Mo4Cr in I4/m by PBEsol → lowest optical phonon frequency at Γ (imaginary shown as negative) 170.0 cm^-1
Mg2Sc2Cd3Zn in P-4m2 by PET-OMat-S (machine-learned potential) → lowest optical phonon frequency at Γ (imaginary shown as negative) 49.69 cm^-1
CdZnIn4O8 in R3m, +1.6% biaxial strain in the (0001) plane by HSE06 → lowest optical phonon frequency at Γ (imaginary shown as negative) 75.76 cm^-1
In2Ga2S5Se in C2, -4.5% uniaxial strain along [100] by r2SCAN → lowest optical phonon frequency at Γ (imaginary shown as negative) 52.99 cm^-1
InSnAs in F-43m by PET-OMat-S (machine-learned potential) → lowest optical phonon frequency at Γ (imaginary shown as negative) 75.80 cm^-1
YLaRu2Sn2 in P4mm by PBEsol → lowest optical phonon frequency at Γ (imaginary shown as negative) 83.13 cm^-1, phonon-induced electrical resistivity parallel to the basal plane at 300 K 61.83 micro-ohm cm, phonon-limited resistivity along the c axis at 300 K 70.66 micro-ohm cm, λ 0.389, electron mean free path λ (300 K) 3.748 nm
Sr2Li2CoO2S2 in I4/mmm, +1.5% uniaxial strain along [001], other dimensions held by MACE-MPA-0 (machine-learned potential) (remark: doubtful: it relaxed to a cell whose proportions differ from the given one's by over 8%) → lowest optical phonon frequency at Γ (imaginary shown as negative) 73.45 cm^-1
BaMg2P2O8 in R-3 by r2SCAN → lowest optical phonon frequency at Γ (imaginary shown as negative) 90.56 cm^-1, average κL at 300 K 4.709 W m⁻¹ K⁻¹, κL perpendicular to c at 300 K 6.009 W m⁻¹ K⁻¹, κL along the c axis at 300 K 2.109 W m⁻¹ K⁻¹, orientation-averaged phonon thermal conductivity at 300 K for isotopically pure material 4.756 W m⁻¹ K⁻¹